{"compound": "amorphous gallium-zinc oxide (5:1 Ga:Zn)", "system": "O atom (bonded to 3 Ga; 2.76 Å from the defect) at an O vacancy (charge 0; the missing O was bonded to 3 Ga; nearest metals Ga at 1.5 Å, Ga at 1.6 Å, Ga at 2.2 Å, Ga at 3.4 Å and Ga at 3.7 Å)", "method": "r2SCAN", "remark": "such values missed their lab check; a learned potential made the glass", "C_Q(¹⁷O) [MHz]": 5.74, "EFG asymmetry parameter η": 0.21}
{"compound": "(101̄0) 180° domain wall in wurtzite Al₀.₄₁₇In₀.₅₈₃N", "system": "the zigzag inversion boundary IDB*, one random arrangement of 216 sites", "method": "r2SCAN on r2SCAN+rVV10 geometries", "remark": "not checked against measurements", "domain wall energy per unit area [mJ/m²]": 250}
{"compound": "gaseous AlH(SiMe3)", "system": "name: hydrido(trimethylsilyl)aluminium", "method": "binary-encounter-Bethe (BEB) theory on Hartree-Fock orbitals with an ωB97M-V threshold", "remark": "not checked against measurements", "electron-impact ionisation rate coefficient for Maxwellian electrons at kT = 2 eV [m³/s]": 1.4e-15, "electron-impact ionisation rate coefficient for Maxwellian electrons at kT = 3 eV [m³/s]": 6.9e-15, "electron-impact ionisation rate coefficient for Maxwellian electrons at kT = 5 eV [m³/s]": 3.2e-14, "electron-impact ionisation rate coefficient for Maxwellian electrons at kT = 10 eV [m³/s]": 1.4e-13}
{"compound": "amorphous multicomponent oxide with In, Ga and Zn cations in a mole ratio of 4:2:3", "system": "In atom (bonded to 6 O; to 5 O without the defect; 3.78 Å from the defect) at an O vacancy (charge +2; the missing O was bonded to 2 In and 1 Zn; nearest metals Zn at 2.0 Å, In at 2.4 Å, In at 2.6 Å, In at 3.1 Å and Zn at 3.1 Å)", "method": "LAK on r2SCAN geometries", "remark": "such values missed their lab check, which had only other elements; a learned potential made the glass", "C_Q(¹¹⁵In) [MHz]": -185}
{"compound": "[Cu(NCS)(H₂O)₅]⁺ in aqueous solution", "system": "octahedral, doublet, ligand bound by 1 N; ligand, in any protonation state: thiocyanate", "method": "ωB97M-V/SMD//B3LYP-D4 with no outer waters", "HOMO level [eV]": -8.784, "E(LUMO) (may correspond to a diffuse state) [eV]": -0.921, "solvation free energy (continuum model) [kJ/mol]": -365.5, "μ (center-of-mass origin) [D]": 15.71}
{"compound": "interstitial O in amorphous In-Ga-Zn-O with an In:Ga:Zn atomic ratio of 4:1:1", "system": "at a site where it rests at charge 0 as a peroxide ion, with O bonded to In at 2.10 Å, In at 2.37 Å, and O bonded to In at 2.23 Å, In at 2.28 Å", "method": "HSE06", "remark": "a learned potential made the glass; not checked against measurements, and a related check on crystals missed; one site in one model", "(0/-2) charge transition level above the VBM [eV]": 1.37}
{"compound": "reaction Rh(EtCp)(chd)(g) + 13 (CH3)2NNH2(g) → Rh(s) + 13 CH3NCH2(g) + 13 HCN(g) + 43/2 H2(g)", "system": "chd: 1,3-cyclohexadiene", "method": "ωB97M(2) with measured sublimation enthalpies", "remark": "the same calculation in ωB97M-V missed its lab check", "ΔH_rxn(298 K) [eV]": 17.26}
{"compound": "CHNH₂ adsorbed on Ni-terminated δ-Ni₂Si(100) (axes b < a < c)", "method": "rev-vdW-DF2", "remark": "this method missed its lab check", "reaction energy to form it from the gases CH₄, NH₃ and H₂ [eV]": 1.07}
{"compound": "the aqueous equilibrium [Ga(C2H4NO2)(H2O)4]²⁺ ⇌ [Ga(C2H4NO2)(OH)(H2O)3]⁺ + H⁺", "system": "ligand, in any protonation state: glycinate", "method": "r2SCAN-D4/SMD//B3LYP-D4 with no outer waters and a literature proton hydration energy", "remark": "the same calculation in ωB97M-V/SMD missed its lab check; the method's mean absolute error on like measurements is 4.0 log units", "−log₁₀ K_a (T = 25 °C)": -1.5}
{"compound": "ferroelectric Pca2_1 HfO₂(001) film sandwiched between Nb-terminated NbN(111) electrodes under short-circuit conditions", "system": "8 cation planes thick, rock-salt NbN strained to fit the film, abrupt single-domain model, polarization counted from cubic fluorite", "method": "PBEsol on r2SCAN+rVV10 geometries", "remark": "the same calculation in HSE06 missed its lab check", "E_C − E_F at the interface that the polarisation points away from [eV]": 1.18, "electron barrier Φ_e at the interface with positive bound polarization charge [eV]": 1.78, "E_F − E_V at the interface that the polarisation points away from [eV]": 3.25, "hole SBH at the interface on the head side of the polarization vector [eV]": 2.65}
{"compound": "amorphous In-Ga-Zn oxide (In:Ga:Zn = 1:1:2)", "system": "O atom (bonded to 1 Ga and 2 Zn; to 2 Ga and 1 Zn without the defect; 3.24 Å from the defect) at an O vacancy (charge +2; the missing O was bonded to 1 In, 1 Ga and 2 Zn; nearest metals Zn at 2.4 Å, In at 2.5 Å, Zn at 2.7 Å, Zn at 2.9 Å and Ga at 3.0 Å)", "method": "r2SCAN", "remark": "not checked against measurements; a learned potential made the glass; includes a lasting rearrangement of the glass; without the cell's charged background, about 0.2 eV higher per unit of positive charge; with the core hole its sign may differ", "O 1s XPS binding energy shift (initial-state approximation) referenced to the mean of all O sites in the defect-free film [eV]": 0.50, "initial-state O 1s core-level binding energy shift relative to the same atom in the defect-free structure [eV]": 0.65}
{"compound": "a regular Zn-O bond near the interface of amorphous HfO2 on amorphous In3GaZn2O8", "system": "0.9 Å into the amorphous HfO2 from interface 1, total charge 0, reaction: among the atoms of Zn-O + HF, a step that breaks O-H and Hf-O and forms Zn-O, O-Hf and O-H", "method": "r2SCAN", "remark": "one path at one site in one model; a more direct path may be much lower; more than one step, with one saddle converged; not checked against measurements", "forward barrier height [eV]": 1.18, "reverse reaction barrier [eV]": 1.72}